## cubic Al3SmPb2O8 (Pn-3m, No. 224)
HSE06 results
remark: 4f levels left out
computed Eg (with SOC): 3.55 eV
computed minimum direct band gap with spin-orbit coupling: 3.85 eV